Calculated properties

## Pt₃Tl₂ in P6₃/mmc, No. 194, geometry optimized at the r²SCAN level
DFT-HSE06 results
v_F (Fermi-surface average): 6.60 ×10⁵ m/s

## Pd7Se2 in P21/c, r2SCAN structure, axes b < a < c
r2SCAN + spin-orbit coupling results
v_F (Fermi-surface average): 2.73 ×10⁵ m/s

## Ba₅Al₅Sn in P6̄m2, No. 187, geometry optimized at the r²SCAN level
DFT-r2SCAN results
v_F (Fermi-surface average): 5.13 ×10⁵ m/s

## YPt₂Sn in P6₃/mmc, No. 194, geometry optimized at the r²SCAN level
LAK results
v_F (Fermi-surface average): 6.95 ×10⁵ m/s

## HfCo₂Si₂ in I4/mmm, No. 139, geometry optimized at the r²SCAN level
r2SCAN + spin-orbit coupling results
v_F (Fermi-surface average): 5.23 ×10⁵ m/s

## β-IrSn₄, geometry optimized at the r²SCAN level
r2SCAN + spin-orbit coupling results
v_F (Fermi-surface average): 6.11 ×10⁵ m/s

## Sc₃As₂ in Pnma, No. 62, after r2SCAN structural relaxation, unit cell with b < a < c
DFT-PBEsol results
v_F (Fermi-surface average): 2.01 ×10⁵ m/s

## Sr₄Bi₃ in I4̄3d, No. 220, geometry optimized at the r²SCAN level
DFT-r2SCAN results
remark: without dispersion, so weakly bound layers or chains may lie too far apart
v_F (Fermi-surface average): 2.48 ×10⁵ m/s

## Pd₃In in Pm3̄m, No. 221, geometry optimized at the r²SCAN level
LAK results
v_F (Fermi-surface average): 6.48 ×10⁵ m/s

## LaNiBN in P4/nmm, No. 129, geometry optimized at the r²SCAN level
DFT-HSE06 results
v_F (Fermi-surface average): 6.85 ×10⁵ m/s

## Cu9S5 in R-3m, r2SCAN structure
DFT-HSE06 results
v_F (Fermi-surface average): 3.77 ×10⁵ m/s

## gamma2-CoZn₁₃, r2SCAN-optimized geometry, lattice parameters a > b > c
DFT-r2SCAN results
v_F (Fermi-surface average): 9.34 ×10⁵ m/s

## TaNiP in Pnma, No. 62, after r2SCAN structural relaxation, unit cell with b < a < c
r2SCAN + spin-orbit coupling results
v_F (Fermi-surface average): 3.99 ×10⁵ m/s

## HfNi₃ in P6₃/mmc, No. 194, geometry optimized at the r²SCAN level
DFT-r2SCAN results
v_F (Fermi-surface average): 4.10 ×10⁵ m/s

## Rb in Im3̄m, No. 229, geometry optimized at the r²SCAN level
DFT-r2SCAN results
v_F (Fermi-surface average): 7.89 ×10⁵ m/s

## HfGeTe in P4/nmm, No. 129, geometry optimized at the r²SCAN level
DFT-HSE06 results
v_F (Fermi-surface average): 9.24 ×10⁵ m/s

## LuHCl in R3̄m, No. 166, geometry optimized at the r²SCAN level
DFT-r2SCAN results
remark: without dispersion, so weakly bound layers or chains may lie too far apart
v_F (Fermi-surface average): 3.88 ×10⁵ m/s

## Li₂PdH₂ in I4/mmm, No. 139, geometry optimized at the r²SCAN level
DFT-r2SCAN results
v_F (Fermi-surface average): 7.99 ×10⁵ m/s

## SrCa₂In₂Ge in Cmcm, No. 63, structure optimized with r2SCAN, axes chosen so that c > b > a
LAK results
v_F (Fermi-surface average): 5.39 ×10⁵ m/s

## BaNi₂P₂ in I4/mmm, No. 139, geometry optimized at the r²SCAN level
DFT-HSE06 results
v_F (Fermi-surface average): 6.61 ×10⁵ m/s

## filled skutterudite LaOs₄Sb₁₂, geometry optimized at the r²SCAN level
DFT-PBEsol results
v_F (Fermi-surface average): 2.66 ×10⁵ m/s

## CrB-type ZrAl, geometry optimized at the r²SCAN level, axis convention a < c < b
r2SCAN + spin-orbit coupling results
v_F (Fermi-surface average): 5.34 ×10⁵ m/s

## CaZn₂ in Imma, No. 74, structure optimized with r2SCAN, axes chosen so that c > b > a
DFT-PBEsol results
v_F (Fermi-surface average): 6.27 ×10⁵ m/s

## SrZn₂Ge₂ in I4/mmm, No. 139, geometry optimized at the r²SCAN level
DFT-PBEsol results
v_F (Fermi-surface average): 7.64 ×10⁵ m/s